Calculated properties

According to r2SCAN+U, magnesium manganese vanadium oxide (MgMnV2O6) (Cm, No. 8) has a distance to the convex hull of 36 meV per atom and a theoretical density of 3.20 g cm⁻³. According to r2SCAN, strontium manganese iridium phosphide (SrMnIrP2) (I-4m2, No. 119) has a magnetic moment per atom of 0.00 μB per atom.